DFT results

With HSE06, we obtain for MgAgSeSO6 in Cm (remark: doubtful: the cell and its end members may not have kept one structure) an enthalpy of mixing ΔH_mix from the C2/m end members MgAgSe2O6 and MgAgS2O6 of 41.53 meV atom⁻¹.